CuCa2O2I (space group R-3m) by DFT (r2SCAN) -> volume 20.6 Å³/atom
Pa6MnCl15 (space group Fmm2) by r²SCAN+U+rVV10 -> volume 29.2 Å³/atom